Calculated properties

Al2Y (space group Fd-3m), randomly placed Al vacancies, 5.9 per 100 lattice sites, or 9% of the Al sites | GGA-PBEsol | d_min(Y–Y) 3.24 angstrom | shortest Y–Al distance 3.15 angstrom | d_min(Al–Al) 2.68 angstrom